Mg6Zn5Al (space group Cmmm)
functional: DFT (r2SCAN)
L* value: 90
CIE a*: 2
colour coordinate b*: -4
chroma C*: 5

YNb2Ga2 (space group I4/mmm, No. 139)
functional: DFT (r2SCAN)
L* value: 75
CIE a*: -3
colour coordinate b*: -5
chroma C*: 6

Mn2VGa (space group Fm-3m, No. 225)
functional: DFT (r2SCAN)
L* value: 74
CIE a*: 2
colour coordinate b*: -2
chroma C*: 3

La2ZrNi9 (space group R-3m)
functional: DFT (r2SCAN)
L* value: 81
CIE a*: 2
colour coordinate b*: 3
chroma C*: 4